Computed values

tBuCOOH adsorbed on α-cristobalite SiO2(101) with 2.4 OSiMe3 and 2.4 OH per nm², not dissociated, surface concentration 0.61E14 cm-2 / ωB97M-V//r2SCAN+rVV10 (remark: not checked against measurements; one of several forms of this termination; at best metastable, as a reacted form is lower in r2SCAN+rVV10) / binding energy to the surface (negative if bound): -0.75 eV